Within WC, rhombohedral Sb (R-3m) (+3% biaxial strain in the (10-10) plane, other dimensions held) is found to have a density of states within about 0.2 eV of the Fermi level of 0.093 states/eV per atom.
Within TPSS, Au2In3Sn (No. 160) is found to have a density of states within about 0.2 eV of the Fermi level of 0.361 states/eV per atom.